DFT results

[HSE06+D3(BJ)] an S vacancy near the interface of amorphous Al2O3 on monolayer MoS2, 1.5 Å into the monolayer MoS2 from interface 2, at a site bonded to 3 Mo (remark: one site in one model; a broken-symmetry spin state): net spin moment (charge state -1) = 1 μB, shortest distance across the vacancy, Mo-Mo (charge state -1) = 3.09 Å, largest Hirshfeld spin of one atom, on Mo (charge state -1) = 0.65 μB
[transition-state theory on r²SCAN+rVV10] Mo(110) (clean surface), reaction Mo(NtBu)2(NMe2)2 → Mo(NtBu)2(NMe2)* + NMe2* (Mo(NtBu)2(NMe2)2 = bis(tert-butylimido)bis(dimethylamido)molybdenum) at a full inhibitor layer of pyridine (bound by pyridine → C5H4N* + ½ H2; 4.6 per nm²), less one molecule per cell,, supercell area 1.54 nm², p_gas = 10 Pa (remark: not checked against measurements; from a constrained structure, not a true saddle; its electronic state is in doubt; the top may be a constrained point on the way into the layer; with estimated vibrations): log10 of the net rate per site in s⁻¹, ignoring competing reactions (150 °C) = -22.1, log10 of the net rate per site in s⁻¹, ignoring competing reactions (250 °C) = -19.1, log10 of the net rate per site in s⁻¹, ignoring competing reactions (350 °C) = -17.6
[r²SCAN on r²SCAN+rVV10 geometries] organosilicate glass (SiCOH) with CH2 as a quarter of its bridges (modelled as Si32C16O48H32), reaction Si-C + HF → Si-F + H-C of one molecule with one Si-C bond, at one 1.86 Å bond picked as typical, with the attacked Si bonded to 2 O and 2 C, and the leaving C to 2 H and 2 Si at angles of 108°, 110° and 118° to the bond (remark: not checked against measurements; the glass is a bond-switching model): energy of the molecule beside the bond before it reacts (relative to the free gas and the empty glass) = -0.42 eV
[r²SCAN+rVV10] unsupported 8-cation-layer (001) slab cleaved from ferroelectric o-HfO2 (Pca21), polarization along c, per 26 Å² cell: 2 H2O on each side, 1 H⁺ removed from the positive side and added to the negative side (remark: not checked against measurements): change from the bulk in the spacing between cation layers 1 and 2 (counted from the polarization's positive face) = -0.2 %, change from the bulk in the spacing between cation layers 2 and 3 (counted from the polarization's positive face) = -0.6 %, change from the bulk in the spacing between cation layers 3 and 4 (counted from the polarization's positive face) = -0.3 %, change from the bulk in the spacing between cation layers 4 and 5 (counted from the polarization's positive face) = -0.2 %, change from the bulk in the spacing between cation layers 5 and 6 (counted from the polarization's positive face) = -0.2 %, change from the bulk in the spacing between cation layers 6 and 7 (counted from the polarization's positive face) = 0.1 %